First-principles data

We ran HSE06 hybrid DFT on SrPbMo$_2$O$_8$ in I$\bar{4}$ (-1.6% uniaxial strain along [001]) and found that its lattice parameter along the a axis is 5.474 Å, its cell parameter along the c axis is 11.91 Å, its crystallographic density D$_x$ is 5.720 g/cm³, its average nearest-neighbor distance is 1.902 Å, its shortest bond length from Pb to its first coordination sphere is 2.600 Å and its maximum distance from Pb to its first-shell neighbors is 2.668 Å.

We ran BEEF-vdW on tantalum dioxide (TaO$_2$) in R$\bar{3}$m (remark: doubtful: it relaxed to a cell whose proportions differ from the given one's by over 8%) and found that its density of states within about 0.2 eV of the Fermi energy is 0.747 states/eV per atom.

We ran HISS on C$_3$H$_3$N$_7$S$_3$ in P$\bar{1}$ (at 1.5 GPa) (remark: doubtful) and found that its harmonic mean of the directional hole effective masses is 4.748 m₀.

We ran PBEsol0 on Bi4Te4SeS in P2/m (-2.25% uniaxial strain along [010]) and found that its calculated VBM–CBM gap is 1.44 eV.